DFT results

formula, space group, case, functional, remark, formation energy [eV]
Hf3ZrC4, Pm-3m, "neutral hafnium vacancy, 32-atom supercell, referenced to the pure elements", PET-MAD-S 1.6 (machine-learned potential), doubtful: the cell's symmetry or starting geometry may have kept it from a lower structure, 9.16